formula & symmetry & case & method & remark & result \\
\hline
a free-standing (001) film of 6 cation layers cut from monoclinic (P21/c) HfO2 & - & 2×1 cell, bare, doped with 1 Zr for Hf per 53 Å² cell, dopants in the outermost cation layer & one-shot HSE06 on r²SCAN+rVV10 orbitals and geometries & not checked against measurements; the k-mesh can miss a band edge & vacuum level on the side nearer the dopants minus the valence band edge energy 8.10 eV; ionization energy at the surface far from the dopants 8.17 eV; electron affinity of the surface near the dopants 2.78 eV; EA (far face) 2.85 eV; calculated band gap (counting any surface states) 5.32 eV \\
amorphous In-Ga mixed oxide with a molar In-to-Ga ratio of 1:1 & - & O atom (of a hydroxyl; neighbours Ga at 1.87 Å (which has 4 O), In at 2.16 Å (5 O); H at 0.996 Å; 1.0 Å from the defect) at interstitial H (charge +1; as a hydroxyl; nearest metals Ga at 2.3 Å, Ga at 2.5 Å, In at 2.7 Å, In at 2.8 Å and Ga at 3.3 Å) & HSE06 on r²SCAN geometries & such values missed their lab check; a learned potential made the glass; includes a lasting rearrangement of the glass & C_Q(¹⁷O) 6.41 MHz; electric-field-gradient (EFG) asymmetry η 0.27 \\
gas-phase protolysis TaH(NH2)2Cp2 + NH3 → Ta(NH2)3Cp2 + H2 & - & - & ωB97X-D3(BJ) & - & S(products) − S(reactants) at 298 K and 1 bar -16.7 J/(mol K); ZPE correction to ΔH$_{rxn}$ -25.5 kJ mol⁻¹ \\
the reaction Sc(acac)3* → Sc(CH3C(O)CHC(CH2)O)(acac)2* + H* on Al/Sc-terminated Al3Sc(111) precovered with 3.4 C2H5 per nm² & - & 2.03 nm² cell, acac: acetylacetonate & rev-vdW-DF2 & this method missed its lab check on clean surfaces' barriers; the layer rearranges into a higher form than its reference, and a lower one may exist & activation energy from the adsorbed reactant 1.08 eV \\
MgZn3Se4 & P-43m & Te on Se's site, an ordered alloy & r²SCAN with HSE06 band edges & a further charge may be stable & only stable charge state q 0.00 e \\
the reaction Hf(cyclo[CCHCHCHCH])CpCl* → Hf(cyclo[CCHCHCHCH])Cl* + (Cp)* on Hf/N-terminated HfN(100) & - & - & harmonic transition-state theory on optB88-vdW//rev-vdW-DF2 & the same calculation in rev-vdW-DF2 missed its lab check on barriers & lg(k$_{fwd}$/s⁻¹) at 200 °C 1.2; lg(k$_{fwd}$/s⁻¹) at 300 °C 3.2; lg(k$_{fwd}$/s⁻¹) at 400 °C 4.6; log10 of the reverse rate constant in s⁻¹ at 300 °C, per site at unit coverages 4.0 \\
monoclinic hafnium oxide & - & ($\mathrm{Lu_{Hf}}$ + $\mathrm{Lu_{Hf}}$) complex, charge -1, spin 1/2, about C1 symmetry, nucleus: O with 2 Hf at 2.00 to 2.09 Å and 1 Lu at 2.16 Å, 2.81 Å from the atom with the most spin & DFT-HSE06 & this charge is never the stable one & ¹⁷O HFC principal value A$_{ii}$ (lowest in magnitude) -0.57 MHz; ¹⁷O A-tensor eigenvalue of intermediate magnitude -0.69 MHz; principal component of A(¹⁷O) with the largest absolute value -14.9 MHz; core-polarization contribution to the ¹⁷O isotropic hyperfine coupling constant 3.81 MHz \\
van der Waals heterobilayer of MgCl$_{2}$ on GaS, antiparallel, sliding AbbA BaC → AbbA CbA & - & stacking listed bottom to top, anions in uppercase, layers strained to a common in-plane lattice constant & rev-vdW-DF2 & not checked against measurements & lattice constant 3.611 Å; electrostatic potential step change (top − bottom, in vacuum) 21.0 mV; magnitude of ΔP_2D/2 on switching (out-of-plane dipole per unit area) 0.093 pC/m; peak interlayer shear stress (out of AbbA CbA stacking) 232 MPa \\